{"formula": "CoNi₃S₄", "sg": "P-43m", "xc": "r2SCAN+rVV10", "energy of formation [eV/atom]": -0.47}
{"formula": "HfBiTe", "case": "sheet", "xc": "r²SCAN", "density of states within about 0.2 eV of the Fermi level [states/eV per atom]": 0.439}
{"formula": "CdO", "sg": "Fm-3m", "xc": "MS2", "density of states within about 0.4 eV of the Fermi level [states/eV per atom]": 0.293}
{"formula": "chalcopyrite CdSiAs₂", "xc": "HSE", "hole mass (harmonic mean over directions) [m_e]": 0.181}